Calculated properties

Within DFT-LDA, WO3 (P4/nmm) (biaxially strained by +1.6% in the (001) plane, cell otherwise fixed) is found to have a lowest optical phonon at the zone centre (negative if imaginary) of -224.6 cm⁻¹.
Al2PtIr (P4/mmm) (biaxially strained by +1% in the (001) plane) was studied in GGA-PBE, where its lowest optical phonon at the zone centre (negative if imaginary) equals 54.48 cm⁻¹.